DFT results

compound & space group & theory & hole mass (harmonic mean over directions) [m_e] \\
\hline
InGa2AlO6 & Cm & RPBE & 3.087 \\